When the intermediate in the aqueous oxidation of the In-As bond of In(OH)2(H2O)-AsH2 (a cluster model of InAs) by H2O2 (2 further explicit waters, etchant at 1 mol/L, multistep oxidation; at this point: with the bond whole and a new group other than water on the metal) is calculated with ωB97M-V/SMD//B3LYP-D4, the In–As(leaving group) Wiberg bond index is 0.96, the intrinsic atomic orbital partial charge on the central indium atom is 1.28 e and the leaving As atom charge (IAO) is -0.15 e.
We ran ωB97M-V//ωB97X-D3(BJ) on the gas-phase oxidative addition CuCp + HCl → CuHCpCl (remark: this method missed its lab check on activation energies) and found that its activation enthalpy at 298 K relative to the separated reactants on the triplet surface is 156.1 kJ/mol.